self-localized holes in the peroxide configuration (q = +2) in an amorphous In-Ga-O network with 1 In to every 1 Ga, charge +2, as a peroxide ion, with O bonded to In at 2.23 Å, In at 2.24 Å, and O bonded to In at 2.26 Å, In at 2.40 Å
functional: r²SCAN
remark: a learned potential made the glass
O–O bond distance: 1.491 Å
highest harmonic frequency from a partial Hessian of the defect atoms only: 846 cm⁻¹
Bader charge averaged over those O atoms: -0.70 e

a-InGaZnO4 obtained at a quenching rate of 3 K ps⁻¹, Zn atom (bonded to 4 O; 3.31 Å from the defect) at interstitial H (charge -1; as H on metal; nearest metals Ga at 1.6 Å, In at 2.1 Å, Zn at 2.6 Å, Zn at 3.2 Å and Zn at 3.3 Å)
functional: r²SCAN
remark: such values missed their lab check; a learned potential made the glass; usually not the lowest form at this charge; includes a lasting rearrangement of the glass
electric quadrupole interaction constant C_Q(⁶⁷Zn): -13.4 MHz
EFG tensor asymmetry: 0.75

adsorbed H2O on Al/Rh-terminated RhAl(110)
functional: RPBE//rev-vdW-DF2
remark: the same calculation in rev-vdW-DF2 missed its lab check
energy of adsorption (negative = exothermic): -0.17 eV

gas-phase reaction GeCl3(OEt) → GeCl3(OH) + C2H4
functional: PBE0-D3(BJ)
remark: not checked against measurements
enthalpy change of the reaction at 298 K: 74.1 kJ mol⁻¹
entropy of reaction at 298 K and 1 bar: 166 J/(mol K)

the reaction SiCl2F* → SiCl2* + F* on Mo/Si-terminated tetragonal MoSi2(110)
functional: optB88-vdW//rev-vdW-DF2
remark: the same calculation in rev-vdW-DF2 missed its lab check; no saddle was found on the path
energy barrier of the proposed pathway from the adsorbed reactant: 0.67 eV

the reaction Sc(acac)2* → Sc(acac)* + acac* on Sc/Si-terminated ScSi(010) (axes c < a < b), acac: acetylacetonate
functional: optB88-vdW//rev-vdW-DF2
remark: this method puts whole depositions too far uphill; the program warned about an electronic state
reaction energy with each species adsorbed separately: 1.95 eV

Pt (space group Fm-3m), N_{i} center, under 1 bar each of NH3 and H2, if no compound forms
functional: RPBE on rescaled r²SCAN geometries
remark: the same calculation in r2SCAN missed its lab check on heats of solution; run without spin, though r2SCAN would give the crystal moments
log10 of the equilibrium concentration of dissolved N in atoms per host atom at 100 °C: -36.6
log10 of the equilibrium concentration of dissolved N in atoms per host atom at 400 °C: -19.7
log10 of the equilibrium concentration of dissolved N in atoms per host atom at 800 °C: -11.7

amorphous SiCN:H with a hydrogen content of 21 at.% (simulation cell Si46N32C26H28), one Kr atom, at one cell's bottleneck, in a ring of 11 Si, 5 C and 6 N atoms, centred 1.73 Å from the nearest atom of the undisturbed glass, closest contact Kr to H 2.34 Å
functional: PBE0-D3(BJ) on r²SCAN+rVV10 geometries
remark: not checked against measurements; the glass is a bond-switching model
bottleneck energy of the easiest permeation path through the glass, relative to the permeant in vacuum: 1.01 eV

clean TiN(100), reaction MoF6 → MoF6* (between the inhibitors) at a full inhibitor layer of butanal (bound by butanal → C4H7O* + ½ H2; 5.6 per nm²), 1.78 nm² cell, gas at 10 Pa
functional: transition-state theory on rev-vdW-DF2//r²SCAN+rVV10
remark: not checked against measurements; from a constrained structure, not a true saddle; the adsorbed precursor is ionized, so this holds only at about one per cell; the top may be a constrained point on the way into the layer; with estimated vibrations
E_a(from adsorbed state, 400 °C) in the Arrhenius rate law: 0.85 eV
log10 of the forward rate constant from the adsorbed state (s⁻¹) at 400 °C: 5.8

β-Si3N4 (space group P6_3/m), B_{Si}-H_{i} pair, net spin 0 μB at charge 0 and 1 μB at charge -1, in a metastable form at charge 0
functional: HISS
remark: a lower electronic state was found; one charge is never the lowest (negative U); from an extrapolated curve; such values missed their lab check
reorganization energy in charge state -1, from the optimized geometry of charge state 0: 2.57 eV

diamond cubic Si, B_{Si}-In_{Si} pair, net spin 1 μB at charge -1 and 0 μB at charge -2
functional: DD-r²SCAN
remark: the pair isn't bound at some charges; from an extrapolated curve; such barriers missed their lab check, and real ones can be far lower
hole capture barrier E_b (classical, CCD, initial charge state q = -2): 0.88 eV

clean (110) surface of molybdenum, surface Mo atom (bonded to H and 10 Mo; level with the adsorbate-free surface's top heavy atom; one of 2 alike) beside reacted SiH3(NiPr2) (split into C6H16NSi (on Mo) and H (on Mo)), coverage 0.89 per nm²
functional: r²SCAN ΔSCF on r²SCAN+rVV10 geometries
remark: its lab check passed, but had no case like this; other products may be lower
E_B(Mo 3d5/2) (E_F = 0, calibrated to one experimental line): 227.72 eV
XPS chemical shift of Mo 3d5/2 from the substrate component: -0.18 eV
initial-state contribution to the Mo 3d5/2 core-level shift relative to the substrate peak: -0.09 eV
final-state component of the Mo 3d5/2 CLS (referenced to the substrate line): -0.09 eV

4H-SiC (space group P6_3mc), Ta_{i} center, net spin 1 μB at charge 0 and 0 μB at charge -1
functional: HSE06
mass-weighted structural difference ΔQ = (Σ m_i ΔR_i²)^½ between charge states 0 and -1: 1.03 amu^½ Å
largest shift in atomic position between the relaxed 0 and -1 charge states: 0.09 Å

fluorinated monoclinic ZrO2(-111), with 18.0 F per nm², reaction Zr* + 4 F* + 4 HCOOH(g) → Zr vacancy + Zr(HCOO)4(g) + 4 HF(g) at a top Zr atom (originally bonded to already come out onto the surface, 6.4 Å from its site, and has 6 F), in a rebuilt form of the surface, 1.33 nm² cell
functional: r²SCAN+rVV10
remark: this method missed its lab check on which materials etch; the surface has many rebuilt forms, and lower ones may exist; the surface is metastable, as it has a lower form
ΔE_rxn per atom removed (overall reaction): 3.26 eV

amorphous Al2O3 film surface with an areal OH density of 7.2/nm², reaction O-H* + MoCl5 → O-MoCl4* + HCl at a full inhibitor layer of 1,2,4-triazole (bound by triazole + OH* → C2H2N3* + H2O; 2.7 per nm²), less one molecule per cell,, 1.11 nm² cell, gas at 10 Pa
functional: transition-state theory on rev-vdW-DF2//r²SCAN+rVV10
remark: not checked against measurements; one patch of a glass that a learned potential made; the slab has a lower form; with estimated vibrations
log10 of the site-normalised net rate (s⁻¹) at 250 °C, parallel reactions not considered: 4.1
log10 of the site-normalised net rate (s⁻¹) at 400 °C, parallel reactions not considered: 4.1
log10 of the site-normalised net rate (s⁻¹) at 550 °C, parallel reactions not considered: 4.0

reaction Ti(CH3CH(CH3)O)4(g) + 2 SiH3N(CH3)2(g) → TiSi2(s) + 4 CH3C(CH3)O(g) + 2 CH3NCH2(g) + 6 H2(g)
functional: r²SCAN+rVV10//rev-vdW-DF2
remark: this method missed its lab check, putting depositions too far uphill
reaction energy without zero-point or thermal corrections: 9.09 eV
ΔG_rxn (200 °C, each gas at 1 bar): 1.90 eV
ΔG_rxn (300 °C, each gas at 1 bar): 0.65 eV
ΔG_rxn (400 °C, each gas at 1 bar): -0.61 eV